[r2SCAN+rVV10] rutile SnO2(110) fluorinated to a coverage of 9.3 F atoms/nm², top Sn atom (originally bonded to 5 O and 1 F) carrying 1 CH3 (the surface has 1 F fewer), 1.29 nm² cell (remark: a state may be metastable; sensitive to the slab's thickness): Bader net atomic charge (NAC) of Sn = 2.31 e, net Bader charge of all ligands = -0.19 e, distance the Sn atom is displaced outwards = 0.12 Å, shortest bond distance from the Sn atom to the surface = 2.13 Å, number of surface bonds retained by the Sn atom = 5